First-principles data

Calculations on GeTe2 (I-42d) (carriers: holes, per-atom: 0.1) with r²SCAN yield a superconducting critical temperature T_c at a hole concentration of 0.1 per atom in r2SCAN of 2.0 K, an anisotropic T_c at a doping of 0.1 holes per atom (r2SCAN) of 2.3 K, an electron-phonon coupling strength calculated with r2SCAN at a hole concentration of 0.1 per atom of 0.71 and a logarithmic average frequency of the Eliashberg function α²F(ω) from r2SCAN with 0.1 doped holes per atom of 5.4 meV.
Calculations on Te3Se3 (R3) (carriers: holes, per-atom: 0.1) with r²SCAN yield a superconducting critical temperature T_c at a hole concentration of 0.1 per atom in r2SCAN of 8.7 K, an anisotropic T_c at a doping of 0.1 holes per atom (r2SCAN) of 8.9 K, an electron-phonon coupling strength calculated with r2SCAN at a hole concentration of 0.1 per atom of 1.30 and a logarithmic average frequency of the Eliashberg function α²F(ω) from r2SCAN with 0.1 doped holes per atom of 7.3 meV.
With r²SCAN, we obtain for CsRbK2Pd2P4 (Amm2) (carriers: holes, per-atom: 0.1) a superconducting critical temperature T_c at a hole concentration of 0.1 per atom in r2SCAN of 10.4 K, an anisotropic T_c at a doping of 0.1 holes per atom (r2SCAN) of 11.3 K, an electron-phonon coupling strength calculated with r2SCAN at a hole concentration of 0.1 per atom of 1.37 and a logarithmic average frequency of the Eliashberg function α²F(ω) from r2SCAN with 0.1 doped holes per atom of 8.0 meV.
Calculations on the sodium copper arsenide Na2CuAs (Cmcm) (carriers: holes, per-atom: 0.1) with r²SCAN yield a superconducting critical temperature T_c at a hole concentration of 0.1 per atom in r2SCAN of 0.0 K, an anisotropic T_c at a doping of 0.1 holes per atom (r2SCAN) of 0.0 K, an electron-phonon coupling strength calculated with r2SCAN at a hole concentration of 0.1 per atom of 0.26 and a logarithmic average frequency of the Eliashberg function α²F(ω) from r2SCAN with 0.1 doped holes per atom of 10.5 meV.
With r²SCAN, we obtain for AlBPN (R3m) (carriers: holes, per-atom: 0.1) a superconducting critical temperature T_c at a hole concentration of 0.1 per atom in r2SCAN of 3.6 K, an anisotropic T_c at a doping of 0.1 holes per atom (r2SCAN) of 3.5 K, an electron-phonon coupling strength calculated with r2SCAN at a hole concentration of 0.1 per atom of 0.45 and a logarithmic average frequency of the Eliashberg function α²F(ω) from r2SCAN with 0.1 doped holes per atom of 45.7 meV.
With r²SCAN, we obtain for alpha-As2Te3 (C2/m) (carriers: holes, per-atom: 0.1) a superconducting critical temperature T_c at a hole concentration of 0.1 per atom in r2SCAN of 2.9 K, an anisotropic T_c at a doping of 0.1 holes per atom (r2SCAN) of 3.0 K, an electron-phonon coupling strength calculated with r2SCAN at a hole concentration of 0.1 per atom of 0.76 and a logarithmic average frequency of the Eliashberg function α²F(ω) from r2SCAN with 0.1 doped holes per atom of 6.3 meV.
Calculations on the aluminum telluride AlTe (R3m) (carriers: holes, per-atom: 0.1) with r²SCAN yield a superconducting critical temperature T_c at a hole concentration of 0.1 per atom in r2SCAN of 0.4 K, an anisotropic T_c at a doping of 0.1 holes per atom (r2SCAN) of 0.5 K, an electron-phonon coupling strength calculated with r2SCAN at a hole concentration of 0.1 per atom of 0.40 and a logarithmic average frequency of the Eliashberg function α²F(ω) from r2SCAN with 0.1 doped holes per atom of 9.3 meV.
In experiments on SiC (3C, F-43m), the superconducting temperature is 1.4 K (heavily boron-doped bulk, effective B concentration above 1e21 cm-3, approximate). With r²SCAN, we obtain for 3C-SiC (F-43m) (carriers: holes, per-atom: 0.1) a superconducting critical temperature T_c at a hole concentration of 0.1 per atom in r2SCAN of 1.6 K, an anisotropic T_c at a doping of 0.1 holes per atom (r2SCAN) of 1.6 K, an electron-phonon coupling strength calculated with r2SCAN at a hole concentration of 0.1 per atom of 0.37 and a logarithmic average frequency of the Eliashberg function α²F(ω) from r2SCAN with 0.1 doped holes per atom of 58.8 meV.
With r²SCAN, we obtain for RuAsSe (Pc) (carriers: holes, per-atom: 0.1) a superconducting critical temperature T_c at a hole concentration of 0.1 per atom in r2SCAN of 11.7 K, an anisotropic T_c at a doping of 0.1 holes per atom (r2SCAN) of 12.8 K, an electron-phonon coupling strength calculated with r2SCAN at a hole concentration of 0.1 per atom of 0.97 and a logarithmic average frequency of the Eliashberg function α²F(ω) from r2SCAN with 0.1 doped holes per atom of 15.0 meV.